First-principles data

| Formula | Symmetry | Case | Functional | Density of states N(E) averaged over approximately EF ± 0.4 eV [states/eV per atom] |
|---|---|---|---|---|
| tantalum niobium silicide Ta2Nb4Si5 | C2/c | - | SG4 | 0.509 |
| calcium copper oxide CaCuO2 | P4/mmm | neutral O_i center, supercell of 32 atoms | DFT-PBEsol | 0.239 |